Calculated properties

* ordered Mg₀.₂₅Cd₀.₅Zn₀.₂₅O (#6): RPBE bulk modulus B0 106 GPa
* 4H-tin disulfide (#186): PBE+D3(BJ) bulk modulus B0 35 GPa [experiment: SnS2 (P-3m1): bulk modulus = 27.9 GPa]
* SiGe (P3m1): GGA-PBEsol bulk modulus B0 82 GPa
* ordered AlSe₀.₇₅S₀.₂₅ (#156): PBE+D3(BJ) bulk modulus B0 31 GPa